amorphous phase of InGaZnO$_{4}$ (270 K/ps quench), O atom (bonded to 2 In and 2 Zn at 1.97 to 2.19 Å), quenched sample no. 2, free of defects; HSE06 on r2SCAN geometries (remark: such values missed their lab check; a learned potential made the glass); nuclear quadrupole coupling constant C_Q of ¹⁷O: -2.50 MHz